Simulation summary

formula  symmetry  functional  computed band gap [eV]
Ga$_2$SiSe  Aem2  r2SCAN-L  0.4